DFT results

With DFT-r2SCAN, we obtain for Na2EuO2 (space group P-3m1) (remark: the magnetic order is undecided) a magnetic moment per atom of 1.39 Bohr magnetons per atom.